DFT results

the gas-phase reaction Hf(NMe2)3(OiPr) → Hf(NMe2)2(OiPr) + NMe2 was studied in a collision-limit estimate on PBE0-D3(BJ) (remark: not checked against measurements), where its maximum possible log10 k∞ at 200 °C, k∞ in s⁻¹ equals -20.9, its maximum possible log10 k∞ at 300 °C, k∞ in s⁻¹ equals -13.7 and its maximum possible log10 k∞ at 400 °C, k∞ in s⁻¹ equals -8.7. Within RPBE on rescaled rev-vdW-DF2 geometries, Ag in place of one Si atom 4.4 Å below the Si-terminated C54-TiSi2(111) surface (axes a < b < c) (remark: the same calculation in rev-vdW-DF2 missed its lab check on pure metals; the clean surface is partly reconstructed) is found to have an Ag_Si defect formation energy with chemical potentials from solid Ag and solid Si of 1.94 eV. [Al(OH)4]- (solvent: water) (tetrahedral geometry, singlet state) was studied in B3LYP-D4/C-PCM with no outer waters, where its maximum harmonic frequency ω_max equals 3846 1/cm. Within DD-PBE0, one extra H2O molecule (intact or dissociated into two OH groups) in amorphous In-Ga-Zn-O (In:Ga:Zn = 1:3:6) (at a site beside a void where it rests at charge 0 as two hydroxyls, with O bonded to Zn at 1.93 Å, Zn at 1.93 Å, and O bonded to Ga at 1.86 Å, Zn at 1.92 Å, Fermi level at the conduction band minimum, against water vapour) (remark: a learned potential made the glass; not checked against measurements, and a related check on crystals missed; without dispersion; one site in one model; includes a lasting rearrangement of the glass) is found to have a defect formation energy, q = 0 of -1.72 eV. An O atom (bonded to 1 Ga and 3 Zn; to 1 Ga and 2 Zn without the defect; 3.89 Å from the defect) at interstitial H (charge +1; as a hydroxyl; nearest metals Zn at 2.3 Å, Zn at 2.3 Å, Zn at 2.5 Å, In at 2.6 Å and Ga at 2.9 Å) in InGaZnO4 with an amorphous structure was studied in HSE06 on r2SCAN geometries (remark: such values missed their lab check; a learned potential made the glass), where its C_Q(¹⁷O) equals 3.60 MHz. H2 adsorbed on Ru(0001) precovered with 2.5 chd per nm² (1.59 nm² cell, chd: 1,3-cyclohexadiene) was studied in rev-vdW-DF2 (remark: this method missed its lab check on clean surfaces; an adsorbed state may be short-lived), where its binding energy to the surface (negative if bound) equals -0.27 eV. Within PBEsol, t-phase (P42/nmc) HfO2 with Si dopants on 6.25% of cation sites filling adjacent cation planes in turn, planes normal to b in the polar phase (σ = 0, Hf30Si2O64 supercell) (remark: the same calculation in r2SCAN+rVV10 missed its lab check; functionals disagree widely) is found to have a ⟨ε^S⟩, static relative permittivity of 50.9, a minimum principal value of the static relative permittivity tensor at fixed strain of 22.4, an intermediate principal static dielectric constant at constant strain of 52.3 and a largest principal static relative permittivity ε^S of 78.1. Interstitial Al in diamond-cubic Ge [Fd-3m] (charge +1, no free-carrier scattering, 1e20 defects/cm³) was studied in HSE06 (partly with r2SCAN force constants) + T-matrix and Boltzmann transport (remark: the same calculation in r2SCAN missed its lab check on dopants that give free carriers; from a small supercell, whose images affect the defect strongly), where its lattice thermal conductivity at 300 K with defect scattering from force-constant changes only (defect mass neglected) equals 47.8 W/(m·K). A Hf atom (in C5H6HfO; bonded to O and 5 C, and to 3 O of the surface) of the adsorbed product of the step (O)2Hf(C5H5)(NMe2)* + H2O → (O)2Hf(C5H5)(OH)* + HNMe2 (earlier: HfCp(NMe2)3 binds at O-H and loses NMe2 as HNMe2, then the grafted group loses NMe2 as HNMe2 to another O-H) on hydroxylated monoclinic HfO2 (-111) facet with 2.3 terminal OH and 2.3 μ-OH groups per nm² (θ = 0.76 nm⁻²) was studied in r2SCAN ΔSCF on r2SCAN+rVV10 geometries (remark: its lab check passed, but had no case like this; its calibration, in a metal, may not carry over; the product may have lower forms; less sure for a transition metal in a compound), where its Hf 4f7/2 core-level binding energy (CLBE, from the surface's pre-adsorption vacuum level, aligned to one measured peak) equals 21.16 eV. Within ωB97M-V//ωB97X-D3(BJ), the gas-phase dissociative ionization e⁻ + SiMe2(nBu) → SiMe2 + nBu⁺ (rearranged) + 2 e⁻ (remark: not checked against measurements) is found to have a 0 K thermochemical limit for the reaction of 9.37 eV. Within PBEsol, the (354) face of Ir [Fm-3m, No. 225] (miscut from (111), without reconstruction) (remark: not checked against measurements) is found to have an E_surf of 3.05 J m-2. interstitial hydrogen in amorphous indium gallium oxide (In:Ga = 1:5) (average for O sites with 3 Ga nearest neighbors) was studied in r2SCAN (remark: a learned potential made the glass; not checked against measurements), where its relative energy with respect to the average oxygen site, charge +1 equals 0.04 eV. B hopping between interstitial positions in monoclinic ZrO2 (path: the lowest for long-range travel along one line, charge +3) was studied in HSE06 (remark: not checked against measurements), where its activation barrier for hopping equals 0.74 eV. the gas-phase ion-pair formation e⁻ + MgH(vinyl) → Mg(vinyl)⁺ + H⁻ + e⁻ was studied in PBE0-D3(BJ)//ωB97X-D3(BJ) (remark: not checked against measurements), where its 0 K thermochemical limit for the reaction equals 8.96 eV. Within r2SCAN on HSE06 geometries, the Cl–vacancy complex (Cl_O–v_O) in corundum (Al2O3) (charge 0, spin 1/2, about C1 symmetry, nucleus: Cl with 4 Al at 2.17 to 2.33 Å, part of the defect, 2.27 Å from the atom with the most spin) is found to have a ³⁵Cl NQCC of 14.8 MHz and a Voronoi atomic spin population ρ of 0.020 electrons. Within HISS, interstitial H near the interface of amorphous Al2O3 on amorphous SiO2 (2.5 Å into the amorphous Al2O3 from interface 2, bonded to 1 O at charge +1, bonded to 2 Al at charge -1) (remark: one site in one model; a metastable level in HSE06; the same calculation in HSE06 missed its lab check) is found to have a thermodynamic charge-state transition energy (0/-1) measured from the valence band top of amorphous Al2O3 of 2.66 eV. Within LDA, polar orthorhombic (Pca21) ZrO2 with Y on 12.5% of the cation sites, Ge on 6.25% of the cation sites and compensating vacancies on 3.12% of the O sites (stress-free, one quasi-random Zr26Y4Ge2O62 cell, single domain, axis 1 the long one and 3 along the polarization as counted from fluorite) (remark: not checked against measurements; the polar phase is strongly distorted) is found to have a 31 component of the piezoelectric strain tensor d of 9.2 pm/V, a 32 component of the piezoelectric strain tensor d of -3.4 pm/V, a 15 component of the piezoelectric strain tensor d of 3.3 pm/V and a 24 component of the piezoelectric strain tensor d of 14.3 pm/V. Substitutional V on the Si site at the (4,2) single Shockley stacking fault on the (0001) plane in SiC [P63mc, No. 186] (6H polytype, Zhdanov notation read towards the Si face, charge state +1) was studied in r2SCAN, where its Bader charge of V at the site nearest the fault plane equals 1.70 e, its d_NN(V), site closest to fault plane equals 1.919 Å, its Bader charge of V far from the fault equals 1.72 e and its V nearest-neighbour distance far from the fault plane equals 1.921 Å. Within PBEsol ΔSCF on r2SCAN+rVV10 geometries, an O atom (bonded to C, and to Mg of the surface; accepting an H bond from O) of intact adsorbed acetylacetone (enol) on clean MgO(100) (θ = 0.71 nm⁻²) (remark: at best metastable, as a reacted form is lower; less sure, as electrons probably drifted into a level that the hole pulls down) is found to have an O 1s core-level binding energy (CLBE, from the surface's pre-adsorption vacuum level, aligned to one measured peak) of 537.12 eV and an O 1s chemical shift referenced to the substrate's own O 1s line of 3.08 eV. Within rev-vdW-DF2, O at the CSL interface of Ru(0001) with two graphene layers (1 solute atom/0.82 nm², supercell matching 13:16 surface cells, rotation θ = 13.9°, ε(graphene) = -1%, -1%) (remark: the same calculation in r2SCAN missed its lab check; an idealized interface, with no sites tried inside the graphene) is found to have a Rice-Wang ΔW_sep per solute, solute retained on the cleaved Ru surface (< 0 embrittling) of -1.30 eV. An O atom (bonded to 4 In; 3.42 Å from the defect) at an O vacancy (charge 0; the missing O was bonded to 3 In; nearest metals In at 1.9 Å, In at 2.5 Å, In at 2.5 Å, In at 3.1 Å and In at 3.3 Å) in a-InZnO (In:Zn = 5:1) was studied in r2SCAN (remark: such values missed their lab check; a learned potential made the glass; it may ionize in a larger cell), where its C_Q(¹⁷O) equals -2.19 MHz and its electric-field-gradient (EFG) asymmetry η equals 0.19. O adatom on clean Ta(110) (θ = 0.81 nm⁻²) was studied in r2SCAN+rVV10 (remark: this method missed its lab check), where its ΔE_ads (negative means binding) equals -8.25 eV and its E_ads (vs. ½ O2) equals -5.42 eV. interfacial Mg in the Mo(110)/Si3N4(0001) coincidence interface (beta polymorph of Si3N4) (preferred interstitial site, one solute in every 1.05 nm², 15:2 surface cells coincident, 19.5° twist, Si3N4 lattice strained by 3.6% and 1.5%) was studied in r2SCAN (remark: not checked against measurements; an idealized interface, with no sites tried inside the Si3N4), where its ΔE_seg (bulk Mo substitutional reference, negative = exothermic segregation) equals -1.38 eV. interstitial O in a stack of amorphous HfO2 and amorphous SiO2 between TiN(001) electrodes with 1.7 more O per nm² (10.5 Å from the electrode's outer plane at interface 1 (with the amorphous HfO2) and 1.7 Å from the boundary between the oxides, in the amorphous HfO2, 8.6×10¹³ per cm²) was studied in r2SCAN (remark: one site in one model; the defect moves or rebonds away from this site; the charge is unsure), where its defect charge q for the Fermi level at that of the electrode equals -2 e. atomic Si adsorbed on Mo(110) precovered with 14.3 Si per nm² (1.12 nm² cell) was studied in rev-vdW-DF2 (remark: this method missed its lab check on clean surfaces; the surface itself rearranges; the layer rearranges into a higher form than its reference, and a lower one may exist), where its ΔE_form (ref. SiH4(g) and H2(g)) equals -0.28 eV and its ΔE_ads relative to the clean surface (positive = weaker adsorption) equals 0.87 eV. Within G₀W₀@r2SCAN + r2SCAN relaxation energies, C on Zr's site in HfZrO4 [P21] (an ordered alloy) (remark: the host's gap may be too narrow; not converged with the cell's size; not checked against measurements) is found to have a (−2/−3) defect level above the top of the valence band of 5.31 eV. Within PBE0-D3(BJ), the gas-phase reaction ZnH(OSiMe3) → ZnH + OSiMe3 (remark: not checked against measurements) is found to have a bond dissociation enthalpy at 298 K of 427.1 kJ/mol and a reaction entropy ΔS_r (298 K, 1 bar) of 148 J/(mol K). HfI4 adsorbed on a full inhibitor layer of bis(dimethylamino)dimethylsilane (bound by SiMe2(NMe2)2 + H* → SiC4H12N* + C2H7N; 2.1 per nm²), less one molecule per cell, on amorphous SiO2 with 4.1×10¹⁴ OH/cm² (1.45 nm² periodic slab model) was studied in HSE06-D3(BJ)//r2SCAN+rVV10 (remark: not checked against measurements; one patch of a glass that a learned potential made; the reference layer relaxed to a lower form; the slab has a lower form), where its ΔE_ads for the molecularly adsorbed state (negative = stable) equals -1.12 eV. Antisite disorder in Al3Nb [I4/mmm] (D022 structure, long-range order parameter 0.75, where 1 is ordered and 0 random) was studied in PBEsol, where its typical nearest-neighbor distance d(Nb–Nb) equals 2.91 Å, its typical nearest-neighbor distance from Nb to Al equals 2.72 Å and its typical nearest-neighbor distance d(Al–Al) equals 2.73 Å. An ordered monolayer of the thiol C12H26S (R-SH → RS* + ½ H2, R = dodecyl) on clean gold (111) surface (molecular coverage 4.58 nm⁻², 1 per periodic cell) was studied in rev-vdW-DF2 (remark: this kind of calculation missed its lab check; without the metal adatoms that real thiolates bind; such changes were mostly too negative; without the herringbone reconstruction), where its Φ_coated − Φ_uncoated equals -1.43 eV. an isolated Nb⁰–Hg⁰ atom pair (lowest state found, E(AB) − E(A) − E(B)) was studied in scalar-relativistic r2SCAN (remark: not checked against measurements), where its interatomic potential at 0.35 Å equals 10973.6 eV, its interatomic potential at 0.4 Å equals 7551.3 eV, its interatomic potential at 0.45 Å equals 5274.2 eV, its interatomic potential at 0.5 Å equals 3756.9 eV, its interatomic potential at 0.6 Å equals 2056.9 eV and its interatomic potential at 0.7 Å equals 1201.7 eV. monolayer WS2 with an adsorbed Ni_2 cluster (unreacted on the surface) was studied in HSE06+D3(BJ)//r2SCAN+rVV10 (remark: the same calculation in r2SCAN+rVV10 missed its lab check; the program warned about an electronic state), where its energy of the heaped or upright form less the flat-lying form equals 0.89 eV.